We ran r²SCAN on RbTlSnSe4 [I222] and found that its formation energy is -0.66 eV/atom.
We ran GGA-PBE on RhLaS3 [Pnma, orthorhombic] and found that its formation energy is -1.26 eV/atom.
We ran r2SCAN+D4 on AsF3 [Pna21, orthorhombic] and found that its formation energy is -2.28 eV/atom.
When LaRbF4 [I41/amd, tetragonal] is calculated with GGA-PBEsol, the formation energy is -3.69 eV/atom.
When Te6BrCl2 [C2/m, monoclinic] is calculated with r2SCAN+rVV10, the formation energy is -0.27 eV/atom.
We ran r2SCAN+rVV10 on AuNa5Sb2 [Pmma, orthorhombic] and found that its formation energy is -0.48 eV/atom.
When Cs2La9S9 [I4/mmm] is calculated with r²SCAN, the formation energy is -2.13 eV/atom.
We ran GGA-PBE on SrVTe3 [P63/mmc] and found that its formation energy is -0.69 eV/atom.
When Pt5ZrHf2Sc2 [Cmcm, orthorhombic] is calculated with r²SCAN, the formation energy is -1.24 eV/atom.
We ran r2SCAN+rVV10 on LaHSe [P-6m2, hexagonal] and found that its formation energy is -1.76 eV/atom.
When high-temperature cubic BaSO4 is calculated with HSE, the formation energy is -2.21 eV/atom. Measurements on BaSO4 (Pnma) find a formation enthalpy of -1446 kJ/mol (298 K).
We ran r²SCAN on PtHgCs2Cl6 [I4/mmm, tetragonal] and found that its formation energy is -1.39 eV/atom.